{"formula": "Mg3 Mn1 S4", "sg": "P-43m", "xc": "DFT-r2SCAN", "computed Eg^dir [eV]": 3.06}
{"formula": "Mg1 P1 Pd5", "sg": "P4/mmm", "xc": "DFT-r2SCAN", "Pd 4d electron count per atom (filled states)": 9.3, "barycentre of the filled part of the Pd 4d band referenced to the Fermi energy [eV]": -2.82, "P 3p electron count per atom (filled states)": 3.5, "barycentre of the filled part of the P 3p band referenced to the Fermi energy [eV]": -5.14}
{"formula": "Mo2 Pd5 Pt5", "sg": "C2/m", "xc": "DFT-r2SCAN", "Re(ε) at 633 nm": -14, "imaginary dielectric function ε2(633 nm)": 47}
{"formula": "titanium monosulphide", "sg": "I4_1md", "xc": "DFT-r2SCAN", "incompressibility [GPa]": 150}